Simulation summary

Calculations on LiNi3C (Pm-3m) with DFT (PBEsol) yield an average volume per atom of 10.2 A^3/atom. With DFT (r2SCAN), we obtain for murchisite (Cr5S6) (P-31c) (remark: not the ground state) a DOS within ~0.4 eV of EF of 0.350 states/eV per atom, a degree of spin polarisation around EF of 80.54 % and a largest atomic spin magnetic moment of 3.744 μB. In the lab, it shows an ordered moment of 2.75 μB (for Cr, 4.2 K, Cr IV site). With PBEsol+DMFT, we obtain for Al2 B1 C1 Mn6 (No. 166) a computed electronic band gap of 0.00 eV. Calculations on alpha-SnS (No. 62) with DFT (PBEsol) (remark: doubtful: it relaxed to a cell whose proportions differ from the given one's by over 8%) yield a me* of 0.15 mₑ. Measurements on it find an electron mass of 0.45 m_e (density-of-states, approximate). Calculations on C18H12N4 (No. 2) (+1.5% biaxial strain parallel to (001)) with vdW-DF2 yield a me* of 1.80 mₑ. Calculations on Ge1 Hf3 N2 (No. 194) with DFT (r2SCAN) yield a DOS within ~0.4 eV of EF of 0.294 states/eV per atom. Calculations on manganese cobalt silicide (Mn2Co3Si) (No. 65) with DFT (PBEsol) yield an a-axis length of 3.947 angstrom, a b of 11.91 angstrom, a c lattice constant of 5.563 angstrom, a density of 7.995 g/cm^3, an average nearest-neighbour interatomic distance of 2.389 angstrom and a min. Mn–1NN distance of 2.408 angstrom. With hybrid DFT (HSE06), we obtain for Y2Sc2BiTe3 (Cmmm) a formation energy from the elements of -1.27 eV/atom. With HISS, we obtain for N2 Pb1 Si1 Ti4 (No. 10) (remark: without LO-TO splitting) a highest phonon wavenumber at q = 0 (without LO–TO splitting) of 655 cm⁻¹. With BEEF-vdW, we obtain for kesterite Cu2ZnSnS4 (+0.8% biaxial strain parallel to (110)) a strain energy Es of 0.892 meV per atom and a mean biaxial stress (tension positive) of 0.930 GPa. With rVV10, we obtain for Al2 Ge2 H12 N2 (No. 14) a me* of 0.93 mₑ. Calculations on intermetallic YHfNi2 (No. 123) with revTPSS (remark: doubtful: it includes the strain energy of another functional's geometry) yield a formation energy from the elements of -0.38 eV/atom. With TPSSh, we obtain for H8Zn3P2O12 (P21/c) a computed electronic band gap of 5.33 eV. Calculations on Li3PSe4 (Pmn21) (-1.6% biaxial strain in the (010) plane) with DFT (PBEsol) yield a strain energy Es of 1.246 meV per atom and a mean biaxial stress (tension positive) of -0.549 GPa. With hybrid DFT (HSE06), we obtain for Cs1 F6 I1 (No. 166) (remark: doubtful) a harmonic average of the effective mass of holes over crystal directions of 4.796 mₑ. Calculations on silver copper gallium selenide (AgCu2GaSe4) (No. 121) with PET-OMat-S (machine-learned potential) (remark: without LO-TO splitting) yield a highest phonon wavenumber at q = 0 (without LO–TO splitting) of 227 cm⁻¹.